Computed values

| formula | space group | case | theory | result | measured |
|---|---|---|---|---|---|
| wurtzite gallium(III) arsenide (10-10) surface | - | 6.9 Å thick film | PBE0@PBE | ionization potential (IP) 5.67 eV | GaAs (F-43m): ionisation energy = 5.47 eV (vacuum-cleaved surface) |
| diamond cubic Si | Fd-3m | (001) surface, 10.9 Å film, hydrogen-capped | WC | ionization potential (IP) 5.00 eV | - |
| ScNi2Si2 | #139 | neutral Sc monovacancy, cell size N_atoms = 25 | GGA-PBE | average outward relaxation of the first-neighbor shell around the defect 0.000 angstrom; maximum displacement of a host atom from its unrelaxed position 0.052 angstrom | - |
| Li2NbBiO6 | R-3 | - | MACE-MPA-0+D3(BJ) (machine-learned potential) | frequency of the lowest Γ-point optical mode (negative values denote imaginary frequencies) 119.0 1/cm | - |
| In2TeSe | Cm | sheet, 2 layers | rev-vdW-DF2 | ionization potential (IP) 5.47 eV | - |
| Pb3Sn2S5 (010) surface | #12 | 4.2 Å thick film | GGA-PBEsol | ionization potential (IP) 4.85 eV | - |
| potassium hexafluoroniobate (KNbF6) | #132 | Mo-for-Nb substitution, substitution level 1/4 | GGA-PBE | theoretical maximum gap around the Fermi energy 3.808 eV; theoretical E_LUMO − E_HOMO 0.258 eV | - |
| Sc2InN3 | #12 | C-for-N substitution (site 4 of 4), 16.7% C doping | r²SCAN | lattice constant a 16.87 angstrom; cell parameter along the b axis 3.214 angstrom; lattice parameter c 5.647 angstrom; average nearest-neighbor distance at the 6-coordinate dopant site 2.334 angstrom; relative change in mean atomic volume 1.870 % | - |